Cu(CH3N(CH3)CH2CH(CH2)O) adsorbed on Al-terminated θ-CuAl2(001) by optB88-vdW//rev-vdW-DF2 (remark: the same calculation in rev-vdW-DF2 missed its lab check) => formation energy (against Cu(s), CH4(g), H2O(g), NH3(g) and H2(g)) 2.69 eV
α-cristobalite SiO2(101) with 4.9 single silanols per nm², recoil ejection of O from the surface, T = 0 K, cell area A = 1.63 nm², E_recoil = 12.07 eV, outward and ⊥ surface, O bound to 2 substrate Si atoms, height −1.50 Å relative to the topmost atom, single trajectory by r²SCAN molecular dynamics => magnetic moment within the O's atomic spheres (at 4.57 fs) 0.00 μB, magnetic moment within the O's atomic spheres (at 9.87 fs) 0.00 μB, magnetic moment within the O's atomic spheres (at 15.67 fs) 0.37 μB, magnetic moment within the O's atomic spheres (at 26.07 fs) 1.24 μB, magnetic moment within the O's atomic spheres (at 38.07 fs) 1.37 μB, magnetic moment within the O's atomic spheres (at 53.07 fs) 1.43 μB
amorphous multicomponent oxide with In, Ga and Zn cations in a mole ratio of 5:1:3, O atom (bonded to 3 In and 1 Zn; 3.85 Å from the defect) at interstitial H (charge +1; as a hydroxyl; nearest metals In at 2.3 Å, In at 2.5 Å, In at 2.6 Å, Ga at 2.6 Å and In at 3.2 Å) by r²SCAN (remark: not checked against measurements; a learned potential made the glass; without the cell's charged background, about 0.2 eV higher per unit of positive charge; with the core hole its sign may differ) => initial-state O 1s binding-energy shift (relative to its element's mean in the defect-free film) 0.74 eV, initial-state O 1s binding-energy shift (relative to the same atom without the defect) 0.32 eV
electron-impact fragmentation of FeS₂ gas into the cation FeS⁺ and the atomic anion S⁻ by ωB97M-V//ωB97X-D3(BJ) (remark: not checked against measurements; a ground state's spin is unsure; spin-contaminated) => thermochemical threshold energy at 0 K 8.97 eV
clean W(110), reaction Hf(NO3)4 → HfN3O10* + O* + NO* (in which further bonds part too), 1.13 nm² supercell by optB88-vdW//r²SCAN+rVV10 (remark: not checked against measurements; other bonds change too) => reaction energy (from the separated reactants to the adsorbed products) -10.83 eV
AlMe2Cl on Cl-terminated Si(100)-(2×1) with one Cl per dimer atom, coverage 0.85 × 10¹⁴ cm⁻², molecular state by r²SCAN+rVV10 (remark: not checked against measurements; counts from the monomer, though the vapour can be largely dimers; at best metastable, as a reacted form is lower in r2SCAN+rVV10) => adsorption energy (negative if bound) -0.40 eV
Ca and Zr co-doped wurtzite Al₀.₇₅Sc₀.₂₅N (2.08% and 2.08% of cation sites, respectively), zero external stress, random alloy modelled by one Al₃₄Sc₁₂ZrCaN₄₈ SQS by r²SCAN+rVV10 => mean Born effective charge of Al (perpendicular to c) 2.62 e, mean Born effective charge of Al (along c) 2.72 e, mean Born effective charge of Sc (perpendicular to c) 3.00 e, mean Born effective charge of Sc (along c) 3.28 e, mean Born effective charge of Ca (perpendicular to c) 2.17 e, mean Born effective charge of Ca (along c) 2.17 e
gas-phase dissociative electron attachment e⁻ + RhCp(CO)2 → RhCp(CO)⁻ + CO by ωB97M-V//ωB97X-D3(BJ) (remark: not checked against measurements) => thermochemical threshold energy at 0 K 0.68 eV
4H-SiC(0001), with one H on each top Si atom, band of the Si-H stretch of SiH bonded to three C (the higher in wavenumber of 2 such; 2 modes per cell) at the reacting site after the step Si-H* + HfCl4 → Si-HfCl3* + HCl, 1.0 nm² cell by GGA-PBEsol (remark: not checked against measurements; the product may have lower forms) => infrared intensity (per cell, field normal to the surface) 6.7 km/mol
rhombohedral IGZO (space group R3m, no. 160), point defect Sb_Ga, ordered structure, charge state +2, phonon-carrier scattering neglected, directionally averaged by HSE06 (partly with r²SCAN force constants) + T-matrix and Boltzmann transport (remark: the same calculation in r2SCAN missed its lab check on dopants that give free carriers; the defect's scattering is probably a little low; the real, disordered material conducts heat much less well) => lattice thermal conductivity at 300 K (1e17 defects/cm³) 25.4 W/(m K), lattice thermal conductivity at 300 K (1e18 defects/cm³) 25.4 W/(m K), lattice thermal conductivity at 300 K (1e19 defects/cm³) 25.0 W/(m K), lattice thermal conductivity at 300 K (1e20 defects/cm³) 22.5 W/(m K), lattice thermal conductivity at 300 K (1e21 defects/cm³) 14.6 W/(m K)
CHClI + Cl⁻ channel of DEA to gaseous CHCl₂I by PBE0-D3(BJ)//ωB97X-D3(BJ) (remark: not checked against measurements) => thermochemical threshold energy at 0 K -0.46 eV
Pca2₁ ZrO₂ with 3.12% Ca on cation sites, compensated by vacancies on 1.56% of O sites, zero external stress, random alloy modelled by one Zr₃₁CaO₆₃ SQS by r²SCAN+rVV10 => mean Bader charge of Ca 1.58 e, mean Bader charge of Zr 2.69 e, mean Bader charge of O -1.35 e
β-trisilicon tetranitride (space group P6₃/m, no. 176), point defect Sb_Si, μ_tot(q = -1) = 0 μB, μ_tot(q = -2) = 1 μB by r²SCAN (remark: it has rearranged away from the named sites; this method missed its lab check) => transition level above valence band (-1/-2) 4.35 eV, transition level below conduction band (-1/-2) 0.64 eV
AlMe2Cl adsorbed on Cu(100), with half a layer of Cl in fourfold hollows (c(2×2)), coverage 0.99 × 10¹⁴ cm⁻², molecular state by r²SCAN+rVV10 (remark: not checked against measurements) => adsorption energy (against half a free [AlMe2Cl]2 molecule) 0.15 eV
amorphous multicomponent oxide with In, Ga and Zn cations in a mole ratio of 2:3:1, O atom (neighbours Zn at 1.87 Å (which has 3 O), In at 2.15 Å (5 O), In at 2.20 Å (6 O); 2.97 Å from the defect) at an O vacancy holding one H (charge 0; as H on metal; the missing O was bonded to 2 Ga and 1 Zn; nearest metals Zn at 2.1 Å, In at 2.1 Å, In at 2.5 Å, Ga at 3.2 Å and Ga at 3.6 Å) by r²SCAN (remark: not checked against measurements; a learned potential made the glass; this form is never the stable one in HSE06) => isotropic ¹⁷O hyperfine coupling -88.0 MHz, principal ¹⁷O hyperfine value (smallest in size) -70.0 MHz, principal ¹⁷O hyperfine value (middle in size) -71.0 MHz, principal ¹⁷O hyperfine value (largest in size) -124 MHz
gas-phase dissociative electron attachment e⁻ + Ti(iPr)(OMe)3 → Ti(iPr)(OMe)2⁻ + OCH3 by B2GP-PLYP-D3(BJ)//ωB97X-D3(BJ) (remark: not checked against measurements; a ground state's spin is unsure) => thermochemical threshold energy at 0 K 4.51 eV
the gas-phase ion-pair formation e⁻ + Si(iBu)Cl3 → Si(iBu)Cl2⁺ + Cl⁻ + e⁻ by PBE0-D3(BJ)//ωB97X-D3(BJ) (remark: not checked against measurements) => thermochemical threshold energy at 0 K 8.09 eV
A15 trivanadium silicide (space group Pm3̄n, no. 223) by r²SCAN+rVV10//rev-vdW-DF2 => harmonic enthalpy of formation at 298 K -0.521 eV/atom
bare AlN(10-10), surface N atom (bonded to 3 Al, and to Si of the adsorbate; 0.2 Å above the adsorbate-free surface's top heavy atom) beside reacted SiMe2(NMe2)2 (split into C4H12NSi (on Al and N) and C2H6N (on Al)), coverage 1.08 per nm² by r²SCAN ΔSCF on r²SCAN+rVV10 geometries (remark: its lab check passed, but had no case like this; other products may be lower) => core-level N 1s binding energy (from the vacuum level of the adsorbate-free surface, calibrated to one measured line) 402.02 eV, core-level N 1s binding-energy shift (relative to the substrate's own line) 0.91 eV, initial-state part of the N 1s shift (relative to the substrate's own line) 0.77 eV, final-state (screening) part of the N 1s shift (relative to the substrate's own line) 0.14 eV
wurtzite indium mononitride, point defect Hᵢ, q = +1, defect density 1×10²⁰ cm⁻³, without phonon-carrier scattering by HSE06 (partly with r²SCAN force constants) + T-matrix and Boltzmann transport (remark: the same calculation in r2SCAN missed its lab check on dopants that give free carriers; the defect's scattering is probably a little low; from a small supercell, whose images affect the defect strongly; rough, as an atom is too loosely held to be harmonic) => mean phonon-defect scattering rate (0.5 THz) 0.013 ns⁻¹, mean phonon-defect scattering rate (1 THz) 0.25 ns⁻¹, mean phonon-defect scattering rate (1.5 THz) 2.0 ns⁻¹, mean phonon-defect scattering rate (2 THz) 18 ns⁻¹, mean phonon-defect scattering rate (3 THz) 45 ns⁻¹, mean phonon-defect scattering rate (4 THz) 34 ns⁻¹
ferroelectric lithium metatantalate, point defect Cᵢ by DD-RSH-CAM => distance from the C atom to its nearest neighbour, O (charge +4) 1.26 Å, distance from the C atom to its nearest neighbour, O (charge 0) 1.23 Å, distance from the C atom to its nearest neighbour, O (charge -1) 1.31 Å, distance from the C atom to its nearest neighbour, O (charge -2) 1.33 Å
diffusion of the interstitial O along the (211) twin boundary in C11b WSi2 by r²SCAN (remark: not checked against measurements) => migration barrier (along [1-20]) 1.26 eV, migration barrier (along [21-5]) 1.26 eV, migration barrier in the easiest direction minus the bulk's 0.31 eV, migration barrier in the easiest direction minus the bulk's, plus the segregation energy -2.05 eV
orthorhombic ZrAu₄ (space group Pnma, no. 62), at the r2SCAN equilibrium geometry, lattice constants ordered b < a < c by GGA-PBEsol => product ρλ of resistivity and mean free path (constant mean free path, along a) 23.5 ×10⁻¹⁶ Ω m², product ρλ of resistivity and mean free path (constant mean free path, along b) 16.2 ×10⁻¹⁶ Ω m², product ρλ of resistivity and mean free path (constant mean free path, along c) 26.3 ×10⁻¹⁶ Ω m², product ρλ of resistivity and mean free path (constant mean free path, from the conductivity's mean over directions) 21.1 ×10⁻¹⁶ Ω m²
(100) 180° DW in polar Pca21-phase HfO₂, tetragonal pattern retained, polar layers in registry, +1% biaxial strain perpendicular to the polar axis by r²SCAN+rVV10 (remark: not checked against measurements) => calculated band gap (of a single domain, on the supercell's k-mesh) 4.97 eV, calculated band gap (with the walls, on the supercell's k-mesh) 4.84 eV, valence band edge relative to a single domain's 0.05 eV, conduction band edge relative to a single domain's -0.08 eV